Simulation summary

Within PBEsol on HSE06 geometries, the (Mg_Al–O_N) defect complex in wurtzite AlN in P63mc (charge +1, spin 1/2, about Cs symmetry, nucleus: Al with 4 N at 1.87 to 1.91 Å, 1.91 Å from the atom with the most spin) is found to have a ²⁷Al CQ of 3.63 MHz and a Voronoi atomic spin population ρ of 0.003 electrons.
Within HSE06, the (Mg_Al–Mg_Al) defect complex in sapphire (Al2O3) (charge 0, spin 1, about Ci symmetry, nucleus: Al with 6 O at 1.83 to 2.01 Å, 1.84 Å from the atom with the most spin, mean of 2 alike) is found to have a ²⁷Al CQ of 2.89 MHz, an asymmetry parameter η of 0.72, a Voronoi atomic spin population ρ of -0.008 electrons, a s-projected spin magnetization within the atom's PAW sphere of -0.003 electrons, a p-orbital spin population in the atom's PAW sphere of -0.005 electrons and a Nd↑ − Nd↓ in the atom's PAW sphere of -0.002 electrons.